| Formula | System | Method | Remark | Optical charge-transition level from charge -2 to -3, relative to the 4H-SiC VBM [eV] | Franck-Condon shift in the final state of the -2 → -3 charge transition [eV] | Optical charge-transition level from charge -3 to -2, relative to the 4H-SiC VBM [eV] | Franck-Condon shift in the final state of the -3 → -2 charge transition [eV] | Configuration-coordinate difference ΔQ between the -2 and -3 charge states [amu^½ Å] |
|---|---|---|---|---|---|---|---|---|
| C_i near the interface of nitrided SiO<sub>2</sub> with polar-face 4H-SiC | 0.6 Å into the amorphous SiO2 from interface 2, the C face, (000-1), of 4H-SiC against nitrided SiO2, bonded to 1 C + 3 Si at charge +2, bonded to 1 C + 2 Si at charge -4 | HSE06 | one site in one model; one charge is only metastable; includes a wider rearrangement of the stack; its rebonding leaves an atom further out short of a bond; the defect moves or rebonds away from this site; not converged with the cell's size; this method missed its lab check | 3.81 | 0.53 | 2.82 | 0.46 | 1.9 |